## InSb$_3$Se$_3$Te$_3$ (P1), Se$_\text{Sb}$[0] defect (site 3 of 3), relative to the pure elements, supercell of 30 atoms
PET-MAD-S 1.6+D3(BJ) (machine-learned potential) results
formation enthalpy: 1.19 eV